{"formula": "CrGa", "sg": "R3̄m", "xc": "r2SCAN", "modulus of rigidity (G) [GPa]": 58, "E-modulus [GPa]": 141}
{"formula": "Rb₂PdCr₂Te₄", "sg": "Fmmm", "xc": "r2SCAN+rVV10", "modulus of rigidity (G) [GPa]": 10, "E-modulus [GPa]": 26}